compound, space group, system, method, remark, formation energy [eV]
IrO2, P42/mnm, "neutral Ir vacancy, removed Ir referred to the pure element", PBEsol on rescaled r²SCAN geometries, not checked against measurements, 3.05
MoC, P-6m2, "neutral C vacancy, removed C referred to the pure element", r2SCAN, not checked against measurements, 2.05